Compound & Space group & Case & Method & Remark & Specific surface energy [J/m²] \\
\hline
In2Al2PAs3 & P3m1, trigonal & (11-20) face, 10.3 Å thick layer & HSE06 hybrid DFT & - & 0.51 \\
Sc2Se2Te & Immm, orthorhombic & (100) face, 3.9 Å thick layer & PET-OMAD-S (machine-learned potential) & - & 0.66 \\
epsilon-FeSi & - & (001) face, 4.4 Å thick layer & DFT (PBEsol) & doubtful & 2.56 \\
Ca2MgS3 & Immm & (001) surface, 11.6 Å film & r2SCAN+D3(BJ) & - & 1.17 \\
VMnAl2 & F-43m & (110) surface, 12.4 Å film & DFT (PBEsol) & - & 2.21 \\
UPS & P4/nmm & (100) surface, 7.4 Å film & PET-OMat-S (machine-learned potential) & - & 1.13 \\
TaNi7As2 & I4/mmm, tetragonal & (100) face, 3.7 Å thick layer & MACE-MPA-0 (machine-learned potential) & - & 1.63 \\
ZrF4 & P21/c, monoclinic & (001) face, 3.8 Å thick layer & HSE06 hybrid DFT & - & 0.44 \\
YAg2Al & Fm-3m, cubic & (110) face, 4.8 Å thick layer & DFT (PBEsol) & - & 1.16 \\
Sr2MgZn & P4/mmm, tetragonal & (110) face, 11.0 Å thick layer & HSE06 hybrid DFT & doubtful: it includes the strain energy of another functional's geometry & 0.50 \\
α-Rb2Te & Pnma & (010) surface, 5.5 Å film & vdW-DF3-opt2 & doubtful: it includes the strain energy of another functional's geometry & 0.22 \\
SrLaIr2Ga2 & P-3m1 & (11-20) surface, 8.6 Å film & HSEsol & doubtful: it includes the strain energy of another functional's geometry & 1.07 \\
LaYZn2In2 & P-3m1, trigonal & (11-20) face, 4.6 Å thick layer & r2SCAN meta-GGA & - & 1.13 \\
InAl3P2As2 & Cm, monoclinic & (010) face, 6.0 Å thick layer & r2SCAN meta-GGA & - & 0.91 \\
Ca2Ir2GaAl & C2/c, monoclinic & (001) face, 4.2 Å thick layer & SG4 & doubtful: it includes the strain energy of another functional's geometry & 1.20 \\
Cd4S3Se & C2/m, monoclinic & (010) face, 9.6 Å thick layer & r2SCAN meta-GGA & - & 0.76 \\
PbCdZn2Se4 & I-4, tetragonal & (100) face, 15.3 Å thick layer & DFT (PBEsol) & - & 0.31 \\
Ta5Pd & Cmmm, orthorhombic & (100) face, 9.2 Å thick layer & r2SCAN-L & doubtful: it includes the strain energy of another functional's geometry & 2.29 \\
Sr2Ni4GeSi & P-3m1, trigonal & (10-10) face, 7.0 Å thick layer & HISS & doubtful: it includes the strain energy of another functional's geometry & 1.40 \\
Al2NP & Cm, monoclinic & (010) face, 6.9 Å thick layer & DFT (PBEsol) & - & 1.04 \\
ZrVGe & I4/mmm, tetragonal & (001) face, 21.6 Å thick layer & vdW-DF-C09 & doubtful: it includes the strain energy of another functional's geometry & 2.13 \\
HfS2 & Fd-3m, cubic & (001) face, 7.7 Å thick layer & PET-MAD-S 1.6 (machine-learned potential) & - & 0.65 \\
H2InPO5 & P-1, triclinic & (100) face, 10.4 Å thick layer & PET-MAD-S 1.6 (machine-learned potential) & - & 1.05 \\
Zr2Ti2BiSb & I4mm, tetragonal & (100) face, 4.0 Å thick layer & DFT-LDA & doubtful: it includes the strain energy of another functional's geometry & 1.82 \\